First-principles data

At the ωB97M-V//r²SCAN+rVV10 level, the reaction Zr* + 4 F* + 2 Htfac(g) → Zr vacancy + ZrF2(tfac)2(g) + 2 HF(g) (tfac = trifluoroacetylacetonate) at a top Zr atom (originally bonded to 6 F; already out on the surface, 6.4 Å from its lattice site) on fluorinated m-ZrO2(-111) with 18.0 F/nm² (reconstructed surface, 1.33 nm² cell) (remark: r2SCAN+rVV10 missed its lab check on which materials etch; the surface has many rebuilt forms, and lower ones may exist; the surface is metastable, as it has a lower form) shows a ΔE_overall per atom removed of 1.96 eV.
According to RPBE//r²SCAN+rVV10, the reaction O(surface) + 2 HF(g) → 2 F(surface) + H2O(g) on rearranged form of fluorinated α-Al2O3(1-102), with terminal F and bridging F, after replacing 3.3 O per nm² by 2 F each (1.22 nm² supercell) (remark: not checked against measurements; a rebuilt layer, which a real surface needn't reach) has a mean ΔE_rxn from zero up to this coverage of -1.24 eV and an average ΔE of reaction over the coverage range from 2.5 per nm² to the present coverage of -1.07 eV.
At the PBEsol level, cubic SiC in F-43m (fully relaxed (001)[110] shear deformation) (remark: not checked against measurements) shows an engineering shear strain at peak shear stress of 29.8 %.
At the r²SCAN+rVV10 level, the reaction Si-O + HF → Si-F + H-O of one molecule with one Si-O bond in amorphous Y2Si2O7 (at one 1.58 Å bond picked for a low transition state, with the attacked Si bonded to 4 O, and the leaving O to 1 Si and 2 Y at angles of 99° and 158° to the bond) (remark: this method missed its lab check on reaction energies; a learned potential made the glass; other bonds change too; the search is unsure in glasses with a metal; the molecule splits at another bond first; the attacked bond doesn't fully break) shows an E(product) − E(empty glass) − E(free molecule) of -0.53 eV.
According to B2GP-PLYP-D3(BJ)//ωB97X-D3(BJ), gaseous MnCp(CO)2(PF3) (name: dicarbonyl(cyclopentadienyl)(trifluorophosphine)manganese) (remark: not checked against measurements; the double hybrid and the other functionals disagree) has an ionization energy without geometry relaxation of 8.83 eV and an adiabatic ionisation energy of 8.73 eV.
At the PBEsol ΔSCF on HSE06 geometries level, a Si atom (bonded to 3 O at 1.67 to 1.74 Å and 1 Hf at 2.82 Å; 1.3 Å from the defect's centre; 0.7 Å into the amorphous SiO2 from the interface) at an O vacancy (charge 0; 0.6 Å into the amorphous SiO2 from the interface) in a stack of m-HfO2(001) on a-SiO2 (remark: atoms' shifts narrowly missed their lab check; one small model of the interface; the frozen core made Si's shifts 12% too large in test molecules) shows an E_B(Si 2p, with defect) − E_B(Si 2p, same atom without defect) of -1.06 eV, an initial-state contribution to the Si 2p core-level shift relative to the same atom without the defect of -0.56 eV and a final-state contribution to the Si 2p core-level shift relative to the same atom without the defect of -0.50 eV.
At the ωB97M-V/SMD//B3LYP-D4 level, the aqueous cleavage of the B-O bond of [BF3-OSiH3]⁻ (a cluster model of borosilicate glass) by water (helped by H3PO4) (adduct-free direct pathway, 1 M etchant, 3 added explicit waters) (remark: this method missed its lab check) shows a ΔE‡_elec(gas) contribution to ΔG‡ (25 °C) of 35.5 kJ mol⁻¹, a continuum solvation contribution to the Gibbs energy of activation at 25 °C of 35.9 kJ mol⁻¹, a zero-point energy contribution to the Gibbs free energy of activation at 25 °C of 2.4 kJ mol⁻¹, a thermal enthalpy term in the activation free energy at 25 °C of 4.9 kJ mol⁻¹ and an entropic component of the activation free energy (−TΔS, 25 °C) of 42.5 kJ mol⁻¹.
According to rev-vdW-DF2, the reaction Al(C2H5)(EtCp)* → Al(C2H5)* + (EtCp)* on Al-terminated NiAl(100) (remark: this method missed its lab check; an adsorbate's ring lies on the surface, and has nearly left its metal; no saddle, as the path falls straight to the products) has an E_a along the proposed path (from the adsorbed reactant) of 0.10 eV.
At the PBEsol level, the band of the Si-O stretch of O bonded to three Mo and Si (mixed with the symmetric Mo-O stretch of O bonded to three Mo and Si; one mode per cell) at the reacting site after the step SiMe3(NMe2) → SiMe3* + NMe2* on O/Mo(110) (2×1), 0.5 ML in threefold hollow sites (1.1 nm² surface cell) (remark: such values missed their lab check in r2SCAN+rVV10; the product may have lower forms) shows a harmonic frequency of 724 cm^-1.
According to HSE06, Ga on Si's site next to Te on Si's site in diamond cubic Si in Fd-3m (net spin 0 μB at charge +1 and 1 μB at charge 0) (remark: depends on the cell's size; such values missed their lab check) has a relaxation energy in charge state +1, from the equilibrium geometry of charge state 0 of 0.02 eV, a Huang–Rhys factor S for relaxation in charge state +1 from the geometry of charge state 0 of 1.1, a 1D effective phonon energy ħΩ, charge +1, +1/0 CCD of 20 meV, a relaxation energy in charge state 0, from the equilibrium geometry of charge state +1 of 0.02 eV, a Huang–Rhys factor S for relaxation in charge state 0 from the geometry of charge state +1 of 1.0 and a 1D effective phonon energy ħΩ, charge 0, +1/0 CCD of 18 meV.
At the r²SCAN + T-matrix and Boltzmann transport level, W_Ge in rutile GeO2 in P42/mnm (defect charge +1, spin moment 1 μ_B, n_def = 1×10²⁰ cm⁻³, scattering by free carriers excluded, direction-averaged) (remark: this method missed its lab check on dopants that give free carriers; the defect's scattering is probably a little low; leaves out scattering by the defect's spin or reorientation) shows a LTC at room temperature with the defect modelled solely by changes in interatomic force constants of 49.9 W m⁻¹ K⁻¹.
According to r²SCAN, O_i near the SiO2/Si0.75Ge0.25(110) interface, Si0.75Ge0.25 coherently strained to Si (1.8 Å inside the Si0.75Ge0.25 from interface no. 1, bonded to 2 Si for the 0 charge state, to 2 Si for the -2 charge state) (remark: one site in one model; one charge is only metastable; the same calculation in HSE06 missed its lab check) has a 0/-1 CTL relative to the Si0.75Ge0.25 VBM of 2.20 eV, a 0/-2 CTL relative to the Si0.75Ge0.25 VBM of 1.62 eV and a -1/-2 CTL relative to the Si0.75Ge0.25 VBM of 1.04 eV.